Simulation summary

SrSi2, (11-20) film, about 10 Å thick, with Ba for the outermost Sr
functional: DFT (PBEsol)
remark: doubtful
density of states within about 0.2 eV of the Fermi level: 0.273 states/eV per atom

Ti₃MoN₂ [Imm2]
functional: DFT (LDA)
density of states within about 0.2 eV of the Fermi level: 0.662 states/eV per atom

NbO2 [P63/mmc], sheet, 2 layers
functional: PBE+D3(BJ)
density of states within about 0.2 eV of the Fermi level: 0.776 states/eV per atom

Bi-I, (0001) face, 19.2 Å slab
functional: DFT (PBE)
remark: doubtful
density of states within about 0.2 eV of the Fermi level: 0.132 states/eV per atom

Au₃Ag₂, (001) slab, roughly 7 Å in thickness, a {110} face of the cubic parent, outermost silver substituted with cadmium
functional: DFT (PBE)
density of states within about 0.2 eV of the Fermi level: 0.420 states/eV per atom

B27 TiSi, (100) face, 9.8 Å slab
functional: DFT (PBE)
density of states within about 0.2 eV of the Fermi level: 0.581 states/eV per atom

Zn₃SiSe [P3m1]
functional: rev-vdW-DF2
density of states within about 0.2 eV of the Fermi level: 0.220 states/eV per atom

hcp Cu
functional: optB88-vdW
density of states within about 0.2 eV of the Fermi level: 0.324 states/eV per atom
mean Fermi velocity: 9.882 10⁵ m/s

Ni₂ZnGa, (110) slab, approx. thickness 8 Å, In instead of the outermost Ga
functional: DFT (PBEsol)
density of states within about 0.2 eV of the Fermi level: 0.553 states/eV per atom

YAuPb [F4̄3m], (110) face, 9.5 Å slab
functional: revPBE
density of states within about 0.2 eV of the Fermi level: 0.473 states/eV per atom

WN, (112̄0) slab, approx. thickness 7 Å, Ta instead of the outermost W
functional: revPBE
density of states within about 0.2 eV of the Fermi level: 0.486 states/eV per atom

NbMoS₄ [Cm]
functional: optB88-vdW
density of states within about 0.2 eV of the Fermi level: 0.503 states/eV per atom

Mn₂PdNi, (110) slab, about 8 Å thick, orientation given in the ordered crystal's axes, with chromium in place of the outermost manganese
functional: DFT (PBE)
density of states within about 0.2 eV of the Fermi level: 1.071 states/eV per atom
spin polarisation near the Fermi level: 28.48 %
largest spin moment on one atom: 3.618 μB

fcc Cs
functional: DFT (r2SCAN)
density of states within about 0.2 eV of the Fermi level: 1.179 states/eV per atom
mean Fermi velocity: 5.847 10⁵ m/s

TaSiC₂ [R3m], (112̄0) face, 4.8 Å slab
functional: rev-vdW-DF2
density of states within about 0.2 eV of the Fermi level: 0.286 states/eV per atom

PtNiSi₂ [Pmn2₁], (100) face, 3.5 Å slab
functional: DFT (PBEsol)
density of states within about 0.2 eV of the Fermi level: 0.716 states/eV per atom

PtAu [R3̄m], (101̄0) face, 5.8 Å slab
functional: DFT (PBEsol)
density of states within about 0.2 eV of the Fermi level: 1.028 states/eV per atom

MnP-type PdSi [Pnma], (001) face, 9.3 Å slab
functional: DFT (PBE)
density of states within about 0.2 eV of the Fermi level: 0.507 states/eV per atom

Cr₂C [P3̄m1], (101̄0) face, 9.7 Å slab
functional: DFT (PBE)
remark: doubtful
density of states within about 0.2 eV of the Fermi level: 0.896 states/eV per atom

ordered Ta₀.₅Nb₀.₅C [P4/mmm], (110) face, 6.7 Å slab
functional: DFT (PBEsol)
density of states within about 0.2 eV of the Fermi level: 0.393 states/eV per atom

NbH [I4/mmm], (001) surface, 11.8 Å film
functional: DFT (LDA)
density of states within about 0.2 eV of the Fermi level: 0.860 states/eV per atom

marcasite FeTe₂ [Pnnm]
functional: DFT (PBEsol)
density of states within about 0.2 eV of the Fermi level: 0.106 states/eV per atom

rock-salt InN, (001) face, 7.1 Å slab
functional: DFT (PBEsol)
density of states within about 0.2 eV of the Fermi level: 0.152 states/eV per atom

RhO2 [P42/mnm], (100) surface, 11.2 Å film
functional: DFT (PBEsol)
density of states within about 0.2 eV of the Fermi level: 0.839 states/eV per atom